Computed values

tetragonal Sr2ScVO6 in I4/m, (100) surface, d_slab = 8.3 Å; DFT-PBEsol; ionization potential 6.08 eV
orthorhombic Ge2N2O in Cmc2_1, (010) surface, d_slab = 5.8 Å; DFT-PBEsol; ionization potential 6.44 eV